Computed values

Task: estimate the r²SCAN+rVV10 result for a gain peak (mostly the bend of OH bonded to Hf and Si) in the infrared difference spectrum (after less before, reacting groups only, field normal to the surface, 20 cm-1 line width) of the step O-H* + HfI4 → O-HfI3* + HI on α-cristobalite SiO2(101) with 4.9 single silanols per nm² (1.6 nm² cell) (remark: such values missed their lab check in r2SCAN+rVV10; the product may have lower forms).
Answer: harmonic wavenumber 1153 cm-1